| formula | space group | case | method | remark | ⁵³Cr quadrupolar coupling constant C$_{Q}$ [MHz] |
|---|---|---|---|---|---|
| zinc blende gallium monoarsenide | F$\bar{4}$3m | Cr$_{Ga}$, charge -1, spin 2, about Cs symmetry, nucleus: Cr with 4 As at 2.48 to 2.51 Å, part of the defect and with the most spin | r2SCAN on HSE06 geometries | not checked against measurements; rough, as it's sensitive to the k-mesh | 18.2 |